When Ba3Cu3Ga8 (Immm) is calculated with r²SCAN, the wavelength of the dip in reflectivity is 720 nm and the dip reflectance is 54 %.

We ran r²SCAN on V3Cr2B6 (Cmmm) and found that its wavelength of the dip in reflectivity is 460 nm and its dip reflectance is 45 %.

We ran r²SCAN on Y3Mg3Pd2Cu (P-62m) and found that its wavelength of the dip in reflectivity is 410 nm and its dip reflectance is 47 %.

When Sc2Mg3Ag2 (C2/m) is calculated with r²SCAN, the wavelength of the dip in reflectivity is 420 nm and the dip reflectance is 46 %.

We ran r²SCAN on ScCuAuAl (F-43m) and found that its wavelength of the dip in reflectivity is 410 nm and its dip reflectance is 39 %.

We ran r²SCAN on Mg2AuSn (P4/mmm) and found that its wavelength of the dip in reflectivity is 500 nm and its dip reflectance is 67 %.

We ran r²SCAN on ordered AgGa0.25Al1.75 (P-3m1) and found that its wavelength of the dip in reflectivity is 430 nm and its dip reflectance is 75 %.

We ran r²SCAN on YRh2B2 (Fddd) and found that its wavelength of the dip in reflectivity is 660 nm and its dip reflectance is 40 %.

When Sc2MgRh3 (P-3m1) is calculated with r²SCAN, the wavelength of the dip in reflectivity is 390 nm and the dip reflectance is 32 %.

We ran r²SCAN on Sc2Mo2Ge2C (C2/m) and found that its wavelength of the dip in reflectivity is 610 nm and its dip reflectance is 48 %.

When Y10Sn4C3 (I4/mmm) is calculated with r²SCAN, the wavelength of the dip in reflectivity is 400 nm and the dip reflectance is 37 %.

We ran r²SCAN on V6W5Ge (Immm) and found that its wavelength of the dip in reflectivity is 480 nm and its dip reflectance is 52 %.

We ran r²SCAN on Ba2LaMg9 (R-3m) and found that its wavelength of the dip in reflectivity is 550 nm and its dip reflectance is 52 %.

We ran r²SCAN on TaWIr2 (P4/mmm) and found that its wavelength of the dip in reflectivity is 720 nm and its dip reflectance is 46 %.

When Mg3RhCu2In3 (P-62m) is calculated with r²SCAN, the wavelength of the dip in reflectivity is 600 nm and the dip reflectance is 63 %.

When CaAg2In (P6_3/mmc) is calculated with r²SCAN, the wavelength of the dip in reflectivity is 520 nm and the dip reflectance is 42 %.